With scalar-relativistic CCSD(T), we obtain for the Kr–Xe pair (neutral atoms, isolated) (lowest electronic state found, relative to the separate atoms) (remark: the same calculation in r2SCAN missed its lab check on noble gases' repulsion below 80 eV) a pair potential V(r) at r = 1.8 Å of 21.51 eV, a pair potential V(r) at r = 2 Å of 12.48 eV, a pair potential V(r) at r = 2.2 Å of 7.116 eV, a pair potential V(r) at r = 2.4 Å of 3.982 eV, a pair potential V(r) at r = 2.6 Å of 2.179 eV and a pair potential V(r) at r = 2.8 Å of 1.162 eV. With PBE0-D3(BJ) on r2SCAN+rVV10 geometries, we obtain for one HF molecule in amorphous SiBCN network in which 8% of the atoms are hydrogen (simulation cell Si$_{28}$B$_{24}$N$_{54}$C$_{8}$H$_{10}$) (at one cell's bottleneck, centred 2.05 Å from the nearest atom of the undisturbed glass, closest contact H to N 2.08 Å) (remark: not checked against measurements; the glass is a bond-switching model; for the intact gas, which may also react with the glass; the gas reacts beyond the saddle) an energy barrier for permeation from the gas phase to the highest saddle point on the most favourable path through the glass of 0.01 eV and a percolation barrier for diffusion through the glass, measured from the deepest site of 0.69 eV. Calculations on Sc on Si's site in 4H-SiC (P63mc) (on the quasi-cubic site of Si, net spin 1 μB at charge 0 and 0 μB at charge -1) with HISS + one-dimensional multiphonon theory with HSE06 coupling (remark: from an extrapolated curve; near or past the s-wave limit, so it only shows fast capture; such values missed their lab check badly, and real capture can be far faster) yield a direct NMP hole capture cross section, 300 K, charge state -1 of 1e-13 cm². With LAK ΔSCF on r2SCAN geometries, we obtain for a Zn atom (neighbours O at 1.98, 2.00, 2.03 and 2.06 Å; nearest metal Zn at 2.81 Å; 2.42 Å from the defect) at interstitial H (charge +1; as a hydroxyl; nearest metals Zn at 2.4 Å, Zn at 2.4 Å, Zn at 2.4 Å, In at 2.5 Å and In at 2.7 Å) in In-Zn-O in the amorphous phase (In:Zn at. ratio 1:3) (remark: not checked against measurements; a learned potential made the glass; without the cell's charged background, about 0.2 eV higher per unit of positive charge) a ΔBE(Zn 2p) relative to the Zn mean in the defect-free film of 0.22 eV. Calculations on the gas-phase dissociative ionization e⁻ + Cu(acac) → Cu⁺ + acac + 2 e⁻ (acac: acetylacetonato) with PBE0-D3(BJ)//ωB97X-D3(BJ) (remark: not checked against measurements) yield a thermochemical reaction threshold ΔE(0 K) of 11.23 eV. Calculations on the Te–F complex (Te$_\text{Si}$–F$_\text{i}$) in silicon (in its lowest form at each charge) with HSE06 (remark: unreliable, as a carrier is only weakly bound) yield a lowest eigenvalue of the elastic dipole tensor in charge state 0 (positive for lattice expansion) of 9.6 eV, a middle principal value of the elastic dipole tensor P$_{ij}$ at q = 0 (positive = expands the crystal) of 13.2 eV and a maximum eigenvalue of the elastic dipole tensor P$_{ij}$ for q = 0 (positive = expansive) of 13.2 eV. With r2SCAN+rVV10, we obtain for an unsupported 5-cation-layer Hf$_{0.5}$Zr$_{0.5}$O$_{2}$ (111) slab cleaved from the monoclinic P21/c phase (Hf and Zr in alternate planes, with 4 × (O replaced by 2 F) on each face per 49 Å² cell) (remark: not checked against measurements) a d_1,2 (cation layers numbered from the higher-E$_{vac}$ surface) of 2.906 angstrom, a d_2,3 (cation layers numbered from the higher-E$_{vac}$ surface) of 2.827 angstrom, a d_3,4 (cation layers numbered from the higher-E$_{vac}$ surface) of 2.828 angstrom and a d_4,5 (cation layers numbered from the higher-E$_{vac}$ surface) of 2.833 angstrom. Calculations on an O atom (bonded to 1 Ga and 2 Zn at 1.79 to 1.92 Å) in amorphous indium gallium zinc oxide with an atomic ratio of In:Ga:Zn = 1:3:2 (defect-free, quenched sample 3) with r²SCAN (remark: such values missed their lab check; a learned potential made the glass) yield a ¹⁷O QCC (C_Q) of 4.60 MHz and an EFG asymmetry parameter η of 0.82. With HSE06 on r2SCAN geometries, we obtain for an O atom (bonded to 1 In and 2 Ga at 1.84 to 2.28 Å) in amorphous InGaZnO4 (cooled at 3 K/ps) (defect-free, quenched sample 5) (remark: such values missed their lab check; a learned potential made the glass) a ¹⁷O QCC (C_Q) of 4.72 MHz. Calculations on sphalerite-type GaN with Sc occupying 37.5% of the cation sublattice (stress-free, one quasi-random Ga30Sc18N48 cell) with r2SCAN+rVV10 yield a unit-cell edge length a of 4.630 angstrom. With r2SCAN+rVV10//rev-vdW-DF2, we obtain for the reaction Al(CH3)3* → Al(CH3)2* + CH3* on Al/Ni-terminated NiAl(110) precovered with 4.3 CO per nm² (0.94 nm² cell) (remark: the same calculation in rev-vdW-DF2 missed its lab check on clean surfaces' barriers) an intrinsic activation energy of the surface step, from the adsorbed reactant of 0.12 eV, a transition-state energy relative to the gas-phase reactant of -1.00 eV and a ΔE$_{a}$,app (covered − clean), with gas-phase reference states of 0.02 eV. With PBEsol on r2SCAN+rVV10 geometries, we obtain for wurtzite Al$_{0.250}$Ga$_{0.750}$N, 180° domain wall, (10$\bar{1}$0) wall plane (the zigzag inversion boundary IDB*, one random arrangement of 216 sites) (remark: not checked against measurements) a domain wall energy of 308 mJ/m² and a mean domain-wall motion barrier (rigid planar wall, one step) of 529 mJ/m². With PBEsol, we obtain for the band of the bend of OH bonded to Si (mixed with the Si-O stretch of OH bonded to Si; the higher in wavenumber of 2 such; one mode per cell) at the reacting site after the step O-H* + SiH2I2 → O-SiH2I* + HI on low-cristobalite SiO$_{2}$(101) (single-silanol coverage: 4.9 nm⁻²) (1.6 nm² cell) (remark: not checked against measurements; the product may have lower forms; rough, from few k-points) a total in-plane IR intensity per cell (both components added) of 95 km/mol. With r2SCAN-D4/SMD//B3LYP-D4, we obtain for the aqueous cleavage of the Si-C bond of Si(OH)3-CH2Cl (a cluster model of a low-k film, as made or after a plasma) by HF2⁻ (3 further explicit waters, etchant at 1 mol/L, associative path) (remark: this method missed its lab check) a Δ‡G at 25 °C (greatest increase from the reactants or any preceding local minimum) of 114.9 kJ mol⁻¹ and a log₁₀(k$_{TST}$/s⁻¹) per bond (25 °C, [etchant] = 1 M) of -7.3. With harmonic transition-state theory on RPBE//rev-vdW-DF2, we obtain for cyclo[C(CH$_{2}$CH$_{3}$)CH$_{2}$CH$_{2}$CH$_{2}$CH$_{2}$]* → cyclo[C(CH$_{2}$CH$_{3}$)CH$_{2}$CH$_{2}$CH$_{2}$CH]* + H* on Al/Co-terminated CoAl(110) (remark: no saddle, as the path falls straight to the products) a log10 of the forward rate coefficient in s⁻¹ at 200 °C of 12.1, a log10 of the forward rate coefficient in s⁻¹ at 300 °C of 12.2, a log10 of the forward rate coefficient in s⁻¹ at 400 °C of 12.3 and a log10 k$_{b}$ (s⁻¹ per site, unit coverages) at 300 °C of 4.1. Calculations on an In atom (neighbours O at 2.06, 2.13, 2.20, 2.26 and 2.33 Å; nearest metal Zn at 3.05 Å; 2.18 Å from the defect) with the most spin in its sphere at an O vacancy (charge +1; the missing O was bonded to 4 In; nearest metals In at 2.2 Å, In at 2.3 Å, In at 2.4 Å, In at 2.5 Å and In at 3.2 Å) in amorphous indium gallium zinc oxide with an atomic ratio of In:Ga:Zn = 4:2:3 with r²SCAN (remark: a learned potential made the glass; it may ionize in a larger cell; this form is never the stable one in HSE06) yield an integrated s spin density within the atom's PAW sphere of 0.040 electrons, a p-projected spin density integrated over the atomic PAW sphere of 0.018 electrons and a n$_{d}$↑ − n$_{d}$↓ in the atom's PAW sphere of 0.005 electrons. With PBE0-D3(BJ)//ωB97X-D3(BJ), we obtain for the pre-reaction complex of the gas-phase oxidative addition IrCl(CO)$_{2}$ + SiH$_{2}$Cl$_{2}$ → Ir(SiH$_{2}$Cl)Cl$_{2}$(CO)$_{2}$ (singlet) (remark: not checked against measurements) a relative enthalpy ΔH at 298 K (isolated reactants taken as zero) of -68.0 kJ mol⁻¹. Calculations on an F atom (bonded to C, and to Hf of the surface; one of 2 alike) of intact adsorbed octafluorocyclobutane on clean monoclinic HfO$_{2}$($\bar{1}$11) surface (coverage 0.76 per nm²) with PBEsol ΔSCF on r2SCAN+rVV10 geometries (remark: not checked against measurements) yield a F 1s CLS vs. C-bonded F in gas-phase C$_{4}$F$_{8}$ of -0.60 eV. Calculations on As substituting for one Mo atom in the first layer of the Mo(100) surface with r2SCAN+rVV10 on rescaled rev-vdW-DF2 geometries (remark: the same calculation in rev-vdW-DF2 missed its lab check on pure metals; run without spin, though it may be magnetic; metastable, as the impurity lies lower away from the site) yield a formation energy of substitutional As at the Mo site relative to AsH$_{3}$(g) − 3/2 H$_{2}$(g) and Mo(s) of -2.83 eV and a seg. energy (ref. like site at depth 4.6 Å, negative favors this site) of -2.93 eV. With rev-vdW-DF2, we obtain for Al/Sc-terminated Al$_{3}$Sc(111) with adsorbed CO$_{2}$ (remark: this method missed its lab check) a surface binding energy of the adsorbate, E$_{b}$ (negative if bound) of -1.23 eV and an energy of formation from H$_{2}$O(g), CH$_{4}$(g) and H$_{2}$(g) of 0.75 eV. With LDA, we obtain for wurtzite AlN with B on 4.17% of the cation sites ((0001) film at +1% biaxial strain, one quasi-random Al46B2N48 cell, lowest unconstrained path found for polarization reversal in 48 formula units) (remark: not checked against measurements) a transition-state energy for polarization switching, relative to the initial polar state of 83.9 meV per formula unit. Calculations on an O atom (bonded to 2 In and 1 Ga at 1.83 to 2.24 Å) in amorphous indium gallium zinc oxide with an atomic ratio of In:Ga:Zn = 2:2:1 (defect-free, quenched sample 2) with r²SCAN (remark: such values missed their lab check; a learned potential made the glass; the sign means little, as η is near 1) yield a ¹⁷O QCC (C_Q) of 3.70 MHz and an EFG asymmetry parameter η of 0.91. Calculations on Zr$_{5}$CuSn$_{3}$ intermetallic (No. 193) (r2SCAN structure) with r2SCAN+SOC yield a ⟨v$_{F}$⟩ of 2.81 ×10⁵ m/s. Calculations on an N atom (bonded to 2 C and Zr) of intact adsorbed Zr(NMe2)4 on adsorbate-free (111) surface of CoSi$_{2}$ with Si/Co/Si as its top three atomic layers (coverage 0.91 per nm²) with r2SCAN on r2SCAN+rVV10 geometries (remark: the hole is probably overscreened in this small cell) yield a net Bader charge of the core-ionized nitrogen atom, core-hole charge included of -1.19 e and a Bader electrons gained by the adsorbate upon core-hole creation (overestimates the charge transfer) of 0.70.